Calculated properties

α-cristobalite SiO2(101) with 4.9 single silanols per nm², Ni atom (in a molecule with no bond to the surface; bonded to 4 O) of intact adsorbed Ni(acac)2, coverage 0.61 per nm² by r2SCAN on r2SCAN+rVV10 geometries => Bader charge of Ni (ground state) 1.06 e, Bader charge of Ni (with the core hole, counting its charge) 1.12 e, adsorbate's gain of Bader electrons with the core hole (which overstates the charge transfer) 0.08
Ni atom dissolved interstitially in amorphous Ta2O5, total cell charge +3, mean over cells of the lowest-energy site by r2SCAN (remark: a learned potential made the glass) => Bader charge of Ni 1.47 e, net spin moment 1 μB
Ni atom dissolved interstitially in amorphous Zn2SiO4, total cell charge +2, mean over cells of the lowest-energy site by r2SCAN (remark: a learned potential made the glass) => Bader charge of Ni 1.33 e, net spin moment 2 μB
an extra Ni atom in amorphous ZrO2, charge 0, mean over cells by r2SCAN (remark: a learned potential made the glass) => Bader charge of Ni (at the transition state of migration) 0.34 e, net spin moment (at the transition state of migration) 0.0 μB, distance from Ni to its nearest atom (at the transition state of migration) 1.87 Å, strain energy of the glass (at the transition state of migration) 1.12 eV
an extra Ni atom in densified amorphous SiO2, charge +1, mean over cells' lowest sites by r2SCAN (remark: the glass is a bond-switching model) => Bader charge of Ni 0.76 e, net spin moment 1 μB
Ni atom dissolved interstitially in amorphous Al3O3N, total cell charge -1, mean over cells of the lowest-energy site by r2SCAN (remark: a learned potential made the glass) => Bader charge of Ni -0.46 e, net spin moment 1 μB
NbSi2 (space group #180), vacancy-assisted Ni migration, substitutional on the Nb site, paired with V_Nb by r2SCAN => Bader charge of Ni (in the lowest state) -0.13 e, magnetic moment of Ni (in the lowest state) 0 μB, relaxation volume (in the lowest state) -10.8 Å³, shortest Ni-Si distance (in the lowest state) 2.51 Å, shortest Ni-Nb distance (in the lowest state) 3.17 Å
CZr (space group #225), Ni at an interstitial site by r2SCAN => Bader charge of Ni -0.02 e, magnetic moment of Ni 0 μB, relaxation volume 14.6 Å³, shortest Ni-C distance 2.04 Å, shortest Ni-Zr distance 2.29 Å
single Ni interstitial in borosilicate glass containing four B per 15 Si atoms, q = 0 e, averaged over the simulation cells by r2SCAN (remark: the glass is a bond-switching model) => Bader charge of Ni (at the transition state of migration) 0.20 e, net spin moment (at the transition state of migration) 0.0 μB, distance from Ni to its nearest atom (at the transition state of migration) 1.90 Å, strain energy of the glass (at the transition state of migration) 1.11 eV